Computed values

γ-gallium selenide (R3m), vanadium-on-gallium substitution (site 2 of 2), x_V = 25%; rVV10 (remark: doubtful: the moment doesn't fit the electron count, so bands are partly filled on this k-mesh); cell spin magnetic moment: 2.237 Bohr magnetons; maximum local spin moment: 2.077 Bohr magnetons
tetragonal LaPt3Sb(100) surface (I4mm), d_slab = 10.4 Å; HSE06; density of states within about 0.2 eV of the Fermi energy: 0.368 states/eV per atom
trigonal ordered Hf0.25Zr0.5Ti0.25Se2 (P3m1), Sc_Zr center (site 1 of 2), substitution level 1/8; r²SCAN+rVV10; calculated E_LUMO − E_HOMO: 0.000 eV
triclinic HfZr2S3Te3 (P1), Se_S center (next to 2 Hf and 1 Zr), substitution level 1/12; r²SCAN+D3(BJ); density of states within about 0.4 eV of the Fermi energy: 0.174 states/eV per atom